Simulation summary

Formula, Symmetry, System, Method, Remark, Work function [eV]
Ti3VTe8, "R-3m, #166", "free-standing 2D crystal, 2L", DFT-r2SCAN, -, 5.08
Ti3Co2Cu, -, "(110)-oriented film, approx. thickness 8 Å, Ru instead of the outermost Co", DFT-HSE06, -, 4.40
Nb2Co3Sn(10-10) surface, "P63/mmc, #194", 12.9-Å-thick slab, DFT-r2SCAN, -, 4.22
TiNb2(0 0 1) surface, "Cmcm, #63", 4.7-Å-thick slab, DFT-r2SCAN, -, 4.53
Ta4C2SbAs(11-20) surface, "P-6m2, #187", 6.6-Å-thick slab, DFT-HSE06, -, 4.27
Y6RuGa2, P-62m, "(10-10) surface, 20.0 Å film", optPBE-vdW, -, 3.18
PtAu, P63/mmc, "(10-10) surface, 7.3 Å film", MVS, -, 5.22
ordered Hf0.6Ti0.4N(0 0 1) surface, "I4/mmm, #139", 11.0-Å-thick slab, mBEEF, -, 2.21
SrCo2Ga5(1 0 0) surface, "Immm, #71", 9.9-Å-thick slab, DFT-PBEsol, -, 3.99
BaIr2PdGa4(11-20) surface, "R-3m, #166", 6.4-Å-thick slab, DFT-r2SCAN, -, 3.81
AsP, -, "neutral vacancy on the As sublattice in a sheet, supercell size: 32 atoms", DFT-r2SCAN, "doubtful: a missing or small moment may come from starting with too little spin, or none", 5.65
HfZr2Ga2, P4/mbm, "(100) surface, 7.2 Å film", r2SCAN+SOC, -, 3.78
Mg5Y, R32, "(10-10) surface, 4.8 Å film", mTASK, -, 3.35
CaRhSb2, P4/nmm, "(100) surface, 8.6 Å film", r2SCAN+rVV10, -, 4.00
Ca2PtP, -, "(010) film, about 9 Å thick (on the ordered crystal's own axes), with Ba for the outermost Ca", DFT (LDA), -, 2.70
Au4Al(1 1 0) surface, "I4/m, #87", 10.2-Å-thick slab, DFT-r2SCAN, -, 5.07